Simulation summary

With SevenNet-l3i5 (machine-learned potential), we obtain for monoclinic Cl3CsIKPd (Pm) a formation energy per atom of -1.35 eV/atom. With GGA-PBEsol, we obtain for monoclinic As2Ba3Br3PSr3 (Cm) (remark: doubtful) a directionally averaged hole effective mass (harmonic mean) of 1.911 m₀. With HSE12s, we obtain for trigonal S2SnTe2Ti (P3m1) a calculated bandgap energy of 0.00 eV. With GGA-PBEsol, we obtain for MgZn3O4 (P-4m2) a frequency of the lowest Γ-point optical mode (negative values denote imaginary frequencies) of 99.72 cm-1, an orientation-averaged phonon thermal conductivity at room temperature of 31.96 W/m·K, an in-plane (⊥ c) lattice thermal conductivity at room temperature of 34.60 W/m·K, a κ_L,c(300 K) of 26.68 W/m·K and an orientation-averaged phonon thermal conductivity at room temperature for isotopically pure material of 34.47 W/m·K. With HLE17, we obtain for Ge2N2O (Cmc21) (+0.8% biaxial strain in the (001) plane) a calculated lowest direct bandgap of 3.168 eV. With r²SCAN, we obtain for TiTaMoAl (Pmmm) a ρ of 8.992 g/cm3, an average nearest-neighbor distance of 2.731 Å, an a of 3.514 Å, a b lattice parameter of 4.181 Å, a unit cell dimension c of 4.421 Å and a ⟨d⟩ from the Mo site to its 14 NNs of 2.958 Å. Calculations on orthorhombic Co2GaHg3Ni2 (Fmmm) with r²SCAN yield a calculated bandgap energy of 0.00 eV. With HSE06+D3(BJ), we obtain for Hg2Ga2S3Te (P3m1) (at 1 GPa) a calculated bandgap energy of 0.00 eV.